First-principles data

According to r2SCAN+rVV10, a free-standing (010) film of 6 cation layers cut from polar orthorhombic (Pca21) ZrO2 (polar axis c, 2×1 cell, bare, doped with 1 Si for Zr per 54 Å² cell, dopants in the middle layers) (remark: not checked against measurements) has a dopant-induced mean bond-vector change of cation layer 1 (counted from each surface and averaged over both faces) of 0.12 Å, a dopant-induced mean bond-vector change of cation layer 2 (counted from each surface and averaged over both faces) of 0.24 Å and a dopant-induced mean bond-vector change of cation layer 3 (counted from each surface and averaged over both faces) of 0.45 Å.
According to r2SCAN+rVV10, a free-standing (111) film of 6 cation layers cut from polar orthorhombic (Pca21) ZrO2 (polar axis c, with 1 × (OH⁻ added on the positive face and H⁺ added on the negative face), doped with 2 Al for Zr and 1 O vacancy per 46 Å² cell, dopants in the outermost cation layer at the polarization's negative face) (remark: not checked against measurements; includes a lasting rearrangement of the host) has a mean Δ bond vector, doped vs undoped, cation layer 1 from the positive end of the polarization of 0.01 Å, a mean Δ bond vector, doped vs undoped, cation layer 2 from the positive end of the polarization of 0.01 Å, a mean Δ bond vector, doped vs undoped, cation layer 3 from the positive end of the polarization of 0.01 Å, a mean Δ bond vector, doped vs undoped, cation layer 4 from the positive end of the polarization of 0.04 Å, a mean Δ bond vector, doped vs undoped, cation layer 5 from the positive end of the polarization of 0.13 Å and a mean Δ bond vector, doped vs undoped, cation layer 6 from the positive end of the polarization of 0.73 Å.